Computed values

Within r2SCAN, KAl2SbO6 (No. 8) is found to have a net magnetic moment μ of 0.00 μB/atom.
Within r2SCAN+rVV10, RbMnP (P4/nmm) is found to have a net magnetic moment μ of 0.00 μB/atom.
Tl2Hg2Cd4Te7 (No. 102) was studied in r2SCAN+rVV10, where its net magnetic moment μ equals 0.00 μB/atom.
Nb2CN (P63/mmc) was studied in PBEsol, where its net magnetic moment μ equals 0.00 μB/atom.